orthorhombic lanthanum lutetium oxide, (100) surface, 12.0 Å film
functional: PBE+D3(BJ)
ionisation energy: 5.2 eV

2H-silicon carbide, neutral antisite carbon on the silicon sublattice, under -0.75% of biaxial strain in the (0001) plane, 48-atom cell
functional: HSE06@PBE
calculated width of the largest electronic gap close to EF: 3.148 eV
calculated HOMO-LUMO energy gap ΔEHL: 3.148 eV
expt.: undoped SiC (2H, P63mc): band gap 3.2 eV